Calculated properties

* CH3C(CH2)CH3 adsorbed on Si-terminated hexagonal MoSi2(10-11): detailed balance with unit sticking on rev-vdW-DF2 (remark: this method missed its lab check on binding energies) log10 of the desorption rate constant in s⁻¹ (200 °C) 4.6, log10 of the desorption rate constant in s⁻¹ (300 °C) 6.9, log10 of the desorption rate constant in s⁻¹ (400 °C) 8.5
* CH₃OH/Mo(111): detailed balance with unit sticking on RPBE//rev-vdW-DF2 (remark: the same calculation in rev-vdW-DF2 missed its lab check on binding energies) log10 of the desorption rate constant in s⁻¹ (200 °C) 12.4, log10 of the desorption rate constant in s⁻¹ (300 °C) 12.9, log10 of the desorption rate constant in s⁻¹ (400 °C) 13.3
* CH3CH(CH3)NH2 adsorbed on Rh(111): detailed balance with unit sticking on rev-vdW-DF2 (remark: this method missed its lab check on binding energies) log10 of the desorption rate constant in s⁻¹ (200 °C) 2.4, log10 of the desorption rate constant in s⁻¹ (300 °C) 4.9, log10 of the desorption rate constant in s⁻¹ (400 °C) 6.6
* Cu(Me-amd) adsorbed on Al-terminated θ-CuAl2(001), Me-amd: N,N'-dimethylacetamidinate: detailed balance with unit sticking on rev-vdW-DF2 (remark: this method missed its lab check on binding energies; some starts fell apart, so it may be short-lived) log10 of the desorption rate constant in s⁻¹ (200 °C) -26.4, log10 of the desorption rate constant in s⁻¹ (300 °C) -18.4, log10 of the desorption rate constant in s⁻¹ (400 °C) -12.8
* Al(CH₃)₂F adsorbed on RhAl(110) exposing both Al and Rh atoms: detailed balance with unit sticking on r2SCAN+rVV10//rev-vdW-DF2 (remark: the same calculation in rev-vdW-DF2 missed its lab check on binding energies) log10 of the desorption rate constant in s⁻¹ (200 °C) -2.3, log10 of the desorption rate constant in s⁻¹ (300 °C) 1.3, log10 of the desorption rate constant in s⁻¹ (400 °C) 3.7
* SiF₃N(CH₃)₂/δ-Ni₂Si(100) (Ni-terminated, axes b < a < c): detailed balance with unit sticking on r2SCAN+rVV10//rev-vdW-DF2 (remark: the same calculation in rev-vdW-DF2 missed its lab check on binding energies) log10 of the desorption rate constant in s⁻¹ (200 °C) 4.4, log10 of the desorption rate constant in s⁻¹ (300 °C) 6.8, log10 of the desorption rate constant in s⁻¹ (400 °C) 8.4
* cyclo-CH(CH₂CH₃)CH₂CH₂CH₂CH₂ adsorbed on Ru(0001): detailed balance with unit sticking on optB88-vdW//rev-vdW-DF2 (remark: the same calculation in rev-vdW-DF2 missed its lab check on binding energies) log10 of the desorption rate constant in s⁻¹ (200 °C) 6.6, log10 of the desorption rate constant in s⁻¹ (300 °C) 8.4, log10 of the desorption rate constant in s⁻¹ (400 °C) 9.6
* atomic fluorine adsorbed on Si-terminated NiSi₂(111): detailed balance with unit sticking on r2SCAN+rVV10//rev-vdW-DF2 (remark: the same calculation in rev-vdW-DF2 missed its lab check on binding energies) log10 of the desorption rate constant in s⁻¹ (200 °C) -41.9, log10 of the desorption rate constant in s⁻¹ (300 °C) -32.0, log10 of the desorption rate constant in s⁻¹ (400 °C) -25.1
* adsorbed NH₃ on the Si-terminated (011) surface of MnP-type RhSi (axis convention b < a < c): detailed balance with unit sticking on rev-vdW-DF2 (remark: this method missed its lab check on binding energies) log10 of the desorption rate constant in s⁻¹ (200 °C) 4.2, log10 of the desorption rate constant in s⁻¹ (300 °C) 6.1, log10 of the desorption rate constant in s⁻¹ (400 °C) 7.4
* CO adsorbate on RuAl(100), Al-terminated: detailed balance with unit sticking on r2SCAN+rVV10//rev-vdW-DF2 (remark: the same calculation in rev-vdW-DF2 missed its lab check on binding energies) log10 of the desorption rate constant in s⁻¹ (200 °C) 6.7, log10 of the desorption rate constant in s⁻¹ (300 °C) 8.2, log10 of the desorption rate constant in s⁻¹ (400 °C) 9.1
* PH₃ adsorbed on NiAl(110) exposing both Al and Ni atoms: detailed balance with unit sticking on r2SCAN+rVV10//rev-vdW-DF2 (remark: the same calculation in rev-vdW-DF2 missed its lab check on binding energies) log10 of the desorption rate constant in s⁻¹ (200 °C) 4.5, log10 of the desorption rate constant in s⁻¹ (300 °C) 6.4, log10 of the desorption rate constant in s⁻¹ (400 °C) 7.6
* CH₃CCH adsorbed on CoAl(110) exposing both Al and Co atoms: detailed balance with unit sticking on rev-vdW-DF2 (remark: this method missed its lab check on binding energies) log10 of the desorption rate constant in s⁻¹ (200 °C) -12.9, log10 of the desorption rate constant in s⁻¹ (300 °C) -7.6, log10 of the desorption rate constant in s⁻¹ (400 °C) -3.9
* NO adsorbed on Si-terminated TaSi2(10-12): detailed balance with unit sticking on r2SCAN+rVV10//rev-vdW-DF2 (remark: the same calculation in rev-vdW-DF2 missed its lab check on binding energies; the surface itself rearranges) log10 of the desorption rate constant in s⁻¹ (200 °C) -13.3, log10 of the desorption rate constant in s⁻¹ (300 °C) -8.1, log10 of the desorption rate constant in s⁻¹ (400 °C) -4.4
* SiO adsorbed on Si-terminated tetragonal WSi2(112): detailed balance with unit sticking on r2SCAN+rVV10//rev-vdW-DF2 (remark: the same calculation in rev-vdW-DF2 missed its lab check on binding energies) log10 of the desorption rate constant in s⁻¹ (200 °C) -12.9, log10 of the desorption rate constant in s⁻¹ (300 °C) -7.8, log10 of the desorption rate constant in s⁻¹ (400 °C) -4.3
* AlCl adsorbed on Al₃Sc(111) exposing both Al and Sc atoms: detailed balance with unit sticking on rev-vdW-DF2 (remark: this method missed its lab check on binding energies) log10 of the desorption rate constant in s⁻¹ (200 °C) -4.9, log10 of the desorption rate constant in s⁻¹ (300 °C) -1.3, log10 of the desorption rate constant in s⁻¹ (400 °C) 1.2
* SiCl3F adsorbed on Co/Si-terminated CoSi(100): detailed balance with unit sticking on optB88-vdW//rev-vdW-DF2 (remark: the same calculation in rev-vdW-DF2 missed its lab check on binding energies) log10 of the desorption rate constant in s⁻¹ (200 °C) 9.9, log10 of the desorption rate constant in s⁻¹ (300 °C) 10.9, log10 of the desorption rate constant in s⁻¹ (400 °C) 11.7
* C2H2 adsorbed on Al-terminated Al3Ti(110): detailed balance with unit sticking on r2SCAN+rVV10//rev-vdW-DF2 (remark: the same calculation in rev-vdW-DF2 missed its lab check on binding energies) log10 of the desorption rate constant in s⁻¹ (200 °C) -8.2, log10 of the desorption rate constant in s⁻¹ (300 °C) -3.8, log10 of the desorption rate constant in s⁻¹ (400 °C) -0.7
* CH4 adsorbed on Si-terminated C49-TiSi2(021) (axes a < c < b): detailed balance with unit sticking on optB88-vdW//rev-vdW-DF2 (remark: the same calculation in rev-vdW-DF2 missed its lab check on binding energies) log10 of the desorption rate constant in s⁻¹ (200 °C) 11.2, log10 of the desorption rate constant in s⁻¹ (300 °C) 11.3, log10 of the desorption rate constant in s⁻¹ (400 °C) 11.3
* CO₂/Ir(211): detailed balance with unit sticking on optB88-vdW//rev-vdW-DF2 (remark: the same calculation in rev-vdW-DF2 missed its lab check on binding energies) log10 of the desorption rate constant in s⁻¹ (200 °C) 9.3, log10 of the desorption rate constant in s⁻¹ (300 °C) 10.3, log10 of the desorption rate constant in s⁻¹ (400 °C) 11.1
* C₂H₂/Co(0001): detailed balance with unit sticking on optB88-vdW//rev-vdW-DF2 (remark: the same calculation in rev-vdW-DF2 missed its lab check on binding energies) log10 of the desorption rate constant in s⁻¹ (200 °C) -12.1, log10 of the desorption rate constant in s⁻¹ (300 °C) -7.1, log10 of the desorption rate constant in s⁻¹ (400 °C) -3.5
* AlHCl₂/γ-TiAl(110) (Al-terminated): detailed balance with unit sticking on rev-vdW-DF2 (remark: this method missed its lab check on binding energies) log10 of the desorption rate constant in s⁻¹ (200 °C) -3.0, log10 of the desorption rate constant in s⁻¹ (300 °C) 0.5, log10 of the desorption rate constant in s⁻¹ (400 °C) 2.9
* SiF₃N(CH₃)₂ on the silicon-terminated PtSi(011) surface, Miller index referred to axes b < a < c: detailed balance with unit sticking on optB88-vdW//rev-vdW-DF2 (remark: the same calculation in rev-vdW-DF2 missed its lab check on binding energies) log10 of the desorption rate constant in s⁻¹ (200 °C) 9.7, log10 of the desorption rate constant in s⁻¹ (300 °C) 11.1, log10 of the desorption rate constant in s⁻¹ (400 °C) 12.1
* SiCl₃F on the Ru/Si-terminated CsCl-type RuSi(110) surface: detailed balance with unit sticking on rev-vdW-DF2 (remark: this method missed its lab check on binding energies) log10 of the desorption rate constant in s⁻¹ (200 °C) 12.5, log10 of the desorption rate constant in s⁻¹ (300 °C) 13.0, log10 of the desorption rate constant in s⁻¹ (400 °C) 13.3
* Al(CH3CH(CH2)CH3)F2 adsorbed on Al-terminated Al3Ta(110): detailed balance with unit sticking on r2SCAN+rVV10//rev-vdW-DF2 (remark: the same calculation in rev-vdW-DF2 missed its lab check on binding energies) log10 of the desorption rate constant in s⁻¹ (200 °C) -8.2, log10 of the desorption rate constant in s⁻¹ (300 °C) -3.6, log10 of the desorption rate constant in s⁻¹ (400 °C) -0.4